Task: estimate the DFT-r2SCAN result for tetragonal AgPt3Sr2Si4 (P-4m2).
Answer: Sr-site V_zz 2.23 ×10²¹ V/m², Sr-site field-gradient asymmetry parameter 0.62, magnitude of C_Q(Sr) 16.4 MHz, highest zero-field quadrupole resonance frequency of the Sr nuclei 2.65 MHz, Ag-site V_zz 3.92 ×10²¹ V/m² and Ag-site field-gradient asymmetry parameter 0.00

Q: What does DFT-r2SCAN give for tetragonal InRh5Hf4 (P4/mmm)?
A: The plasma frequency ω_p is 4.88 eV, the r.m.s. Fermi speed is 4.93 ×10⁵ m/s, the λ × ρ_0 is 10.5 ×10⁻¹⁶ Ω m², the ħω_p,min is 1.96 eV, the maximum plasma energy ħω_p is 5.82 eV and the best-axis ρλ is 7.51 ×10⁻¹⁶ Ω m².

Q: What does DFT-r2SCAN give for orthorhombic AlNbZr2 (Cmcm)?
A: The magnitude of C_Q(Nb) is 17.6 MHz, the highest zero-field quadrupole resonance frequency of the Nb nuclei is 2.90 MHz, the Al-site V_zz is -0.37 ×10²¹ V/m², the Al-site field-gradient asymmetry parameter is 0.14, the magnitude of C_Q(Al) is 1.30 MHz and the highest zero-field quadrupole resonance frequency of the Al nuclei is 0.390 MHz.

Task: estimate the DFT-r2SCAN result for Fr2Pb(NO3)2Cl2 (I41/amd).
Answer: magnitude of C_Q(N) 0.135 MHz, highest zero-field quadrupole resonance frequency of the N nuclei 0.108 MHz, Cl-site V_zz 8.43 ×10²¹ V/m², Cl-site field-gradient asymmetry parameter 0.30, magnitude of C_Q(Cl) 16.7 MHz and highest zero-field quadrupole resonance frequency of the Cl nuclei 8.45 MHz

Q: What does DFT-HSE06 give for triclinic C15H13Cl3EuN3O (P-1)?
A: The theoretical E_gap is 1.78 eV.

Task: estimate the r²SCAN+rVV10 result for orthorhombic Lu2Se3 (Fddd).
Answer: first-neighbor distance r(Lu–Se) 2.78 angstrom

Q: What does DFT-r2SCAN give for hexagonal PtZrP (P-6m2)?
A: The ρλ product along the least favorable axis is 16.6 ×10⁻¹⁶ Ω m².

Q: What does DFT-r2SCAN give for monoclinic IrNi2Co7 (C2/m)?
A: The J_s is 1.59 T and the P(E_F) is -65 %.

Task: estimate the DFT-r2SCAN result for cubic MnKRb2H6 (Fm-3m).
Answer: site-projected magnetic moment of Mn 1.61 Bohr magnetons

Q: What does DFT-r2SCAN give for Sr12RhPd6 (R-3)?
A: The Sr 4d PDOS at E_F (states/eV/Sr atom) is 0.51, the Rh 4d PDOS at E_F (states/eV/Rh atom) is 0.14 and the Pd 4d PDOS at E_F (states/eV/Pd atom) is 0.061.

Task: estimate the r²SCAN+rVV10 result for monoclinic PaLaRb2S4 (P2/m).
Answer: magnetization M 0.00 μB/atom

Task: estimate the r²SCAN+U result for orthorhombic CoCuF5 (Immm).
Answer: highest spin moment in any atom-centred sphere 2.98 Bohr magnetons

Q: What does DFT-HSE06 give for triclinic C20H26N4NiO8 (P-1)?
A: The theoretical minimum direct energy gap is 3.48 eV and the theoretical E_g^SOC is 3.48 eV.

Task: estimate the DFT-r2SCAN result for orthorhombic Cu8Ge2As (Immm).
Answer: intensity reflection coefficient at 450 nm 51 %, intensity reflection coefficient at 550 nm 40 %, intensity reflection coefficient at 633 nm 41 % and intensity reflection coefficient at 650 nm 44 %

Task: estimate the r²SCAN+rVV10 result for Ba2AuUS5 (Cmc21).
Answer: J_s 0.068 T and P(E_F) 55 %

Q: What does DFT-r2SCAN give for rhombohedral GaCu2Ba (R-3m)?
A: The average net Bader charge per Ba atom is 1.16 e, the average net Bader charge per Cu atom is -0.42 e and the average net Bader charge per Ga atom is -0.31 e.

Q: What does DFT-r2SCAN give for monoclinic InCuLa4 (C2/c)?
A: The formation energy per atom is -0.24 eV per atom.

Task: estimate the DFT-r2SCAN result for PdPt14Cu (Amm2).
Answer: first-neighbor distance r(Pt–Cu) 2.73 angstrom, d_NN(Pt–Pt) 2.73 angstrom and first-neighbor distance r(Pd–Cu) 2.75 angstrom

Q: What does DFT-r2SCAN give for orthorhombic Sn4IrRhSr2 (Amm2)?
A: The number of electrons in occupied 5p states per Sn atom is 2.9 and the occupied Sn 5p band centre relative to E_F is -2.92 eV.

Task: estimate the DFT-HSE06 result for tetragonal Ta2AcCsO7 (P4/mmm).
Answer: theoretical E_gap 3.93 eV

Task: estimate the DFT-r2SCAN result for tetragonal Ir5TiSc2B2 (P4/mbm).
Answer: Sc 3d PDOS at E_F (states/eV/Sc atom) 0.10, Ti 3d PDOS at E_F (states/eV/Ti atom) 0.29, Ir 5d PDOS at E_F (states/eV/Ir atom) 0.28 and B 2p PDOS at E_F (states/eV/B atom) 0.074

Q: What does r²SCAN+U give for orthorhombic CrCd2NaF8 (Cmmm)?
A: The average atomic basin volume of sodium from Bader analysis is 8.4 Å^3, the average atomic basin volume of cadmium from Bader analysis is 14.6 Å^3, the average atomic basin volume of chromium from Bader analysis is 7.6 Å^3 and the average atomic basin volume of fluorine from Bader analysis is 15.2 Å^3.

Task: estimate the DFT-r2SCAN result for RbNaCuF6 (Ima2).
Answer: Cu 3d PDOS at E_F (states/eV/Cu atom) 0.48 and F 2p PDOS at E_F (states/eV/F atom) 0.89

Task: estimate the DFT-r2SCAN result for triclinic SnCuF6 (P-1).
Answer: separation of the two highest valence bands in the VBM spin channel 0.81 eV

Q: What does DFT-r2SCAN give for tetragonal Ru4Ti5Zr (P4/mmm)?
A: The cell volume per atom is 15.4 Å3/atom.

Q: What does DFT-r2SCAN give for ZrSn2 (Fddd)?
A: The free-carrier plasma energy without interband screening is 4.70 eV, the smallest eigenvalue of the unscreened plasma frequency tensor is 4.53 eV, the lowest plasmon frequency is 15.48 eV, the opaque-surface solar absorptance α_sol is 43 %, the VLT (10 nm film) is 20 % and the hyperbolic window width is 0.00 eV.

Q: What does r²SCAN+rVV10 shifted to the HSE06 gap give for CsNdHgSe3 (Cmcm)?
A: The long-wavelength refractive index is 2.44, the high-frequency dielectric constant is 5.96, the real refractive index (589 nm) is 2.67, the static electronic birefringence is 0.182, the birefringence at 589 nm is 0.251 and the threshold energy for direct absorption of 1 per micrometer is 2.38 eV.

Q: What does DFT-r2SCAN give for orthorhombic Al2CoSc8 (Immm)?
A: The magnetization M is 0.30 μB/atom.

Q: What does DFT-r2SCAN give for YScNi2Si4 (Amm2)?
A: The 44 component of the elastic stiffness tensor in Voigt notation is 69.2 GPa, the 55 component of the elastic stiffness tensor in Voigt notation is 82.0 GPa and the 66 component of the elastic stiffness tensor in Voigt notation is 72.9 GPa.

Q: What does DFT-r2SCAN give for monoclinic Pt2Ca6O (P2_1/c)?
A: The plasma frequency ω_p is 2.05 eV, the r.m.s. Fermi speed is 3.43 ×10⁵ m/s, the λ × ρ_0 is 43.0 ×10⁻¹⁶ Ω m², the ħω_p,min is 1.88 eV, the maximum plasma energy ħω_p is 2.36 eV and the best-axis ρλ is 33.1 ×10⁻¹⁶ Ω m².

Task: estimate the DFT-r2SCAN result for hexagonal TbB2 (P6/mmm).
Answer: free-carrier plasma energy without interband screening 5.32 eV, smallest eigenvalue of the unscreened plasma frequency tensor 4.82 eV, lowest plasmon frequency 17.99 eV, opaque-surface solar absorptance α_sol 54 %, VLT (10 nm film) 52 % and hyperbolic window width 0.00 eV

Q: What does DFT-r2SCAN give for monoclinic Zn3Au2Pt (C2/c)?
A: The real part of the dielectric constant at a wavelength of 633 nm is -5.7 and the imaginary relative permittivity (2nk) at 633 nm is 18.